{"formula": "scission of the Si-N bond of SiF3-N(SiH3)2 (a Si3N4 model cluster) by H2F3⁻ in aqueous solution", "case": "explicit solvation by 3 further H2O, 1 mol dm⁻³ etchant, by an associative mechanism", "xc": "ωB97M-V/C-PCM//B3LYP-D4", "remark": "this method missed its lab check; the change with temperature is unreliable; ωB97M-V's Si-N barriers are far below those from measured etch rates", "log10 of the Eyring rate constant per bond (s⁻¹) at 80 °C and 1 M etchant": 6.3}
{"formula": "the aqueous cleavage of the Ge-H bond of GeH(GeH3)2-H (a cluster model of germanium) by OH⁻ with N(CH3)4⁺", "case": "3 further explicit waters, etchant at 1 mol/L, its parts already together, direct path with no adduct", "xc": "ωB97M-V/C-PCM//B3LYP-D4", "remark": "this method missed its lab check; the change with temperature is unreliable; rough, as its top isn't a saddle; ωB97M-V's barriers for Ge and SiGe are far above those from measured etch rates", "per-bond log10 TST rate (rate in s⁻¹) for 1 M preassociated etchant at T = 80 °C": -6.9}
{"formula": "two-HF pathway for Si–N cleavage of the silicon nitride model cluster Si(NH2)3-N(SiH3)2 in water", "case": "1 M pre-complexed etchant, +3 explicit H2O, associative route", "xc": "r²SCAN-D4/SMD//B3LYP-D4", "remark": "this method missed its lab check; the change with temperature is unreliable; probably overstates the barrier, as another protonated group would leave first; another path, with a much lower barrier, may be taken instead; ωB97M-V's Si-N barriers are far below those from measured etch rates", "per-bond log10 TST rate (rate in s⁻¹) for 1 M preassociated etchant at T = 80 °C": 2.3}
{"formula": "Ge-Si bond breaking by HF2⁻(aq) in SiGe modeled as a GeH3-SiH3 cluster", "case": "3 extra explicit H2O, [etchant] = 1 M, direct route, no adduct", "xc": "PBE0-D3(BJ)/SMD//B3LYP-D4", "remark": "this method missed its lab check; the change with temperature is unreliable; ωB97M-V's barriers for Ge and SiGe are far above those from measured etch rates", "log10 of the Eyring rate constant per bond (s⁻¹) at 80 °C and 1 M etchant": -12.6}
{"formula": "aqueous cleavage of the Si-O bond of Si(CH2Cl)(OH)2-OSiH3 (a cluster model of a low-k film or a silane's monolayer) by water (helped by H3PO4)", "case": "explicit solvation by 3 further H2O, 1 mol dm⁻³ etchant, by an associative mechanism", "xc": "ωB97M-V/C-PCM//B3LYP-D4", "remark": "this method missed its lab check; the change with temperature is unreliable", "log10 of the Eyring rate constant per bond (s⁻¹) at 80 °C and 1 M etchant": -3.2, "log10 of the Eyring rate constant per bond (s⁻¹) at 160 °C and 1 M etchant": -2.5}
{"formula": "the aqueous cleavage of the Si-N bond of Si(OH)3-N(SiH3)2 (a cluster model of silicon nitride) by NH3", "case": "3 further explicit waters, etchant at 1 mol/L, associative path", "xc": "ωB97M-V/C-PCM//B3LYP-D4", "remark": "this method missed its lab check; the change with temperature is unreliable; ωB97M-V's Si-N barriers are far below those from measured etch rates", "log10 of the Eyring rate constant per bond (s⁻¹) at 80 °C and 1 M etchant": -5.7}
{"formula": "Si-H bond cleavage in SiH2(GeH3)-H (SiGe cluster model) by aqueous HF2⁻", "case": "explicit solvation by 3 further H2O, 1 mol dm⁻³ etchant, by an associative mechanism", "xc": "ωB97M-V/C-PCM//B3LYP-D4", "remark": "this method missed its lab check; the change with temperature is unreliable", "log10 of the Eyring rate constant per bond (s⁻¹) at 80 °C and 1 M etchant": 0.3}
{"formula": "aqueous-phase Si–O bond scission by HF + H3O⁺ in the SiO2 model cluster Si(OH)2F-OSi(OH)3", "case": "1 M pre-complexed etchant, +3 explicit H2O, associative route", "xc": "DLPNO-CCSD(T)/CBS//B3LYP-D4 plus ωB97M-V/SMD solvation", "remark": "this method missed its lab check; the change with temperature is unreliable", "per-bond log10 TST rate (rate in s⁻¹) for 1 M preassociated etchant at T = 80 °C": 4.0}
{"formula": "cleavage of the Si(OH)-Si backbond by OH⁻ in water at a corner of the H-capped Si10 cage model of Si(111)", "case": "3 extra explicit H2O, [etchant] = 1 M, direct route, no adduct", "xc": "PBE0-D3(BJ)/SMD//B3LYP-D4", "remark": "this method missed its lab check; the change with temperature is unreliable; a lower path may exist", "log10 of the Eyring rate constant per bond (s⁻¹) at 80 °C and 1 M etchant": -0.5}
{"formula": "scission of the Si-N bond of Si(NH2)2F-NHSiH3 (a Si3N4 model cluster) by OH⁻ in aqueous solution", "case": "1 further explicit water, etchant at 1 mol/L, associative path", "xc": "LC-ωPBE-D3(BJ)/SMD//B3LYP-D4", "remark": "this method missed its lab check; the change with temperature is unreliable; with so few waters the separated reactants lie too high, so the etchant seems too reactive; ωB97M-V's Si-N barriers are far below those from measured etch rates", "log10 of the Eyring rate constant per bond (s⁻¹) at 80 °C and 1 M etchant": 5.0}
{"formula": "the aqueous cleavage of the Si-C bond of Si(OH)3-CH2SiH3 (a cluster model of SiC or SiCO) by HF", "case": "1 further explicit water, etchant at 1 mol/L, dissociative path", "xc": "ωB97M-V/C-PCM//B3LYP-D4", "remark": "this method missed its lab check; the change with temperature is unreliable", "log10 of the Eyring rate constant per bond (s⁻¹) at 80 °C and 1 M etchant": -13.2}
{"formula": "the aqueous cleavage of the Si-O bond of Si(CH3)2F-OSiH3 (a cluster model of a low-k organosilicate) by acid hydrolysis with H3O⁺", "case": "3 further explicit waters, etchant at 1 mol/L, associative path", "xc": "LC-ωPBE-D3(BJ)/SMD//B3LYP-D4", "remark": "this method missed its lab check; the change with temperature is unreliable; probably too high, as the hydronium must stay beside the bond", "log10 of the Eyring rate constant per bond (s⁻¹) at 80 °C and 1 M etchant": -3.5, "log10 of the Eyring rate constant per bond (s⁻¹) at 160 °C and 1 M etchant": -2.3}
{"formula": "aqueous Si(GeH3)(OH)2-GeH3 + NH3 reaction (Si–Ge cleavage, SiGe cluster model)", "case": "explicit solvation by 3 further H2O, 1 mol dm⁻³ etchant, by an associative mechanism", "xc": "ωB97M-V/C-PCM//B3LYP-D4", "remark": "this method missed its lab check; the change with temperature is unreliable; ωB97M-V's barriers for Ge and SiGe are far above those from measured etch rates", "log10 of the Eyring rate constant per bond (s⁻¹) at 80 °C and 1 M etchant": 0.6}
{"formula": "the aqueous cleavage of the Si-Ge bond of SiH(OH)2-GeH3 (a cluster model of SiGe) by water", "case": "3 further explicit waters, in pure water, associative path", "xc": "LC-ωPBE-D3(BJ)/SMD//B3LYP-D4", "remark": "this method missed its lab check; the change with temperature is unreliable; a lower path may exist; ωB97M-V's barriers for Ge and SiGe are far above those from measured etch rates", "base-10 logarithm of the per-bond Eyring rate (s⁻¹) in neat water at 80 °C": -1.9, "base-10 logarithm of the per-bond Eyring rate (s⁻¹) in neat water at 160 °C": -0.4}
{"formula": "the aqueous cleavage of the Si-Si bond of SiH(SiH3)2-SiH3 (a cluster model of silicon) by F⁻", "case": "3 further explicit waters, etchant at 1 mol/L, direct path with no adduct", "xc": "ωB97M-V/C-PCM//B3LYP-D4", "remark": "this method missed its lab check; the change with temperature is unreliable", "log10 of the Eyring rate constant per bond (s⁻¹) at 80 °C and 1 M etchant": -5.4}
{"formula": "aqueous cleavage of the Hf-N bond of Hf(NH2)3-NHHf(NH2)3 (a cluster model of a nitrogen-rich nitride of Hf) by H3PO4", "case": "3 extra explicit H2O, [etchant] = 1 M, incoming ligand coordinates to the metal first", "xc": "r²SCAN-D4/SMD//B3LYP-D4", "remark": "this method missed its lab check; the change with temperature is unreliable; another path, with a much lower barrier, may be taken instead; the metal has fewer neighbors than in many solids, so may react far more easily than its film; the metal may hold too few waters; ωB97M-V's barriers on metals are below measured ones; forms with a further bridge, which can be much lower, were left out", "log10 of the Eyring rate constant per bond (s⁻¹) at 80 °C and 1 M etchant": 1.8, "log10 of the Eyring rate constant per bond (s⁻¹) at 160 °C and 1 M etchant": 3.9}
{"formula": "the aqueous cleavage of the Ge-Cl bond of Ge(OH)3-Cl by HF", "case": "3 further explicit waters, etchant at 1 mol/L, associative path", "xc": "LC-ωPBE-D3(BJ)/SMD//B3LYP-D4", "remark": "this method missed its lab check; the change with temperature is unreliable", "log10 of the Eyring rate constant per bond (s⁻¹) at 80 °C and 1 M etchant": 5.8}
{"formula": "the aqueous cleavage of the Si-N bond of Si(OH)2F-NHSiH3 (a cluster model of silicon nitride) by HF2⁻", "case": "3 further explicit waters, etchant at 1 mol/L, associative path", "xc": "DLPNO-CCSD(T)/CBS//B3LYP-D4 plus ωB97M-V/SMD solvation", "remark": "this method missed its lab check; the change with temperature is unreliable; ωB97M-V's Si-N barriers are far below those from measured etch rates", "log10 of the Eyring rate constant per bond (s⁻¹) at 80 °C and 1 M etchant": 4.2}
{"formula": "aqueous cleavage of the Si-Si bond of Si(OH)3-SiH2BH3⁻ (a cluster model of boron-doped silicon) by F⁻", "case": "explicit solvation by 3 further H2O, 1 mol dm⁻³ etchant, by an associative mechanism", "xc": "r²SCAN-D4/SMD//B3LYP-D4", "remark": "this method missed its lab check; the change with temperature is unreliable; continuum solvation is poor at so high a charge", "log10 of the Eyring rate constant per bond (s⁻¹) at 80 °C and 1 M etchant": -4.5}
{"formula": "Si–H bond scission by HF(aq) in the Si(GeH3)3–H cluster model of SiGe", "case": "explicit solvation by 3 further H2O, 1 mol dm⁻³ etchant, by an associative mechanism", "xc": "PBE0-D3(BJ)/SMD//B3LYP-D4", "remark": "this method missed its lab check; the change with temperature is unreliable", "log10 of the Eyring rate constant per bond (s⁻¹) at 80 °C and 1 M etchant": -1.1}
{"formula": "aqueous cleavage of the Si-O bond of SiH2(OSiH3)-OSiH3 (a cluster model of hydrogen silsesquioxane) by acid hydrolysis with H3O⁺", "case": "explicit solvation by 3 further H2O, 1 mol dm⁻³ etchant, by an associative mechanism", "xc": "ωB97M-V/C-PCM//B3LYP-D4", "remark": "this method missed its lab check; the change with temperature is unreliable; probably too high, as the hydronium must stay beside the bond", "log10 of the Eyring rate constant per bond (s⁻¹) at 80 °C and 1 M etchant": -0.9, "log10 of the Eyring rate constant per bond (s⁻¹) at 160 °C and 1 M etchant": -0.2}
{"formula": "wet-etch reaction in which aqueous HF2⁻ breaks the Si-Si bond of silicon modeled as a Si(SiH3)2(OH)-SiH3 cluster", "case": "explicit solvation by 4 further H2O, 1 mol dm⁻³ etchant, by an associative mechanism", "xc": "PBE0-D3(BJ)/SMD//B3LYP-D4", "remark": "this method missed its lab check; the change with temperature is unreliable", "log10 of the Eyring rate constant per bond (s⁻¹) at 80 °C and 1 M etchant": -0.1}
{"formula": "aqueous oxidation of the Si-Si bond of SiH(OSiH3)2-SiH3 (a cluster model of silicon's native oxide) by peracetic acid", "case": "3 additional explicit water molecules, 1 M etchant, stepwise oxidation", "xc": "ωB97M-V/C-PCM//B3LYP-D4", "remark": "this method missed its lab check; the change with temperature is unreliable", "log10 of the Eyring rate constant per bond (s⁻¹) at 80 °C and 1 M etchant": -2.4}
{"formula": "reaction Si(SiH3)2(OH)-SiH3 + H2O (Si-Si cleavage, aqueous, Si cluster model)", "case": "1 further explicit water, in pure water, direct path with no adduct", "xc": "r²SCAN-D4/SMD//B3LYP-D4", "remark": "this method missed its lab check; the change with temperature is unreliable", "base-10 logarithm of the per-bond Eyring rate (s⁻¹) in neat water at 80 °C": -7.0, "base-10 logarithm of the per-bond Eyring rate (s⁻¹) in neat water at 160 °C": -4.7}